{"formula": "magnesium cadmium zinc oxide Mg2CdZn3O6", "sg": "No. 146", "xc": "DFT (PBEsol)", "enthalpy of formation [eV atom⁻¹]": -1.78}
{"formula": "FePtPdNi intermetallic", "sg": "No. 47", "xc": "DFT (PBEsol)", "enthalpy of formation [eV atom⁻¹]": -0.13}
{"formula": "Mg2SiGeO6", "sg": "No. 8", "xc": "DFT (PBEsol)", "enthalpy of formation [eV atom⁻¹]": -2.55}
{"formula": "PtSSe", "sg": "No. 11", "case": "2D form, layer count 1", "xc": "rev-vdW-DF2", "remark": "doubtful: it includes the strain energy of another functional's geometry", "enthalpy of formation [eV atom⁻¹]": -0.33}